First-principles data

Si(100)-(2×1), with one F on each dimer atom, etch step F2(g) → F (on a further Si and a further Si) + F (on a further Si), with the surface's Si-Si parted (the first reaction of F2 near the Si-Ge back bond of (*Ge)SiF3; once the site has reacted with 2 F2; Ge in place of two of the site's Si neighbours), 1.18 nm² cell / HSE06-D3(BJ)//r2SCAN+rVV10 (remark: r2SCAN+rVV10 missed its lab check on barriers; another bond may react more easily; the saddle may be that of another motion) / activation barrier (from the adsorbed state): 0.11 eV / transition-state energy (relative to the separated reactants): 0.06 eV / reverse barrier: 5.53 eV / overall barrier (largest rise from any state to a later one): 0.11 eV
F-covered Ir(111) (1.0 F atoms per nm² on the terrace), etch step *IrF + *F → IrF2(g) (the Ir is an adatom, and takes F from the terrace), 1.02 nm² cell / RPBE//r2SCAN+rVV10 (remark: not checked against measurements; a structure isn't fully relaxed) / activation barrier: 0.45 eV / reverse barrier (from the adsorbed products): 0.26 eV
amorphous ZrSiO4 network, reaction Zr-O + H2O → Zr-OH + H-O of one molecule with one Zr-O bond, at one 2.23 Å bond picked as typical, with the attacked Zr bonded to 7 O, and the leaving O to 4 Zr at angles of 97°, 109° and 140° to the bond / r2SCAN+rVV10 (remark: barely checked against measurements; a learned potential made the glass; other bonds change too; probably about 0.2 eV too low, to judge by coupled cluster on molecules; the search is unsure in glasses with a metal; includes the molecule's move from another atom, where it may react more easily; the attacked bond doesn't fully break) / activation barrier (from the molecule's lowest state beside the bond): 1.76 eV
a-SiO2 with OH:Si = 1:6 (Si36O75H6 cell), reaction Si-OH + H2O → Si-OH + H2O of one molecule with one Si-OH bond, at the bond with the lowest transition state found / r2SCAN on r2SCAN+rVV10 geometries (remark: barely checked against measurements; the glass is a bond-switching model; probably about 0.2 eV too low, to judge by coupled cluster on molecules) / activation barrier (from the molecule's lowest state beside the bond): 1.47 eV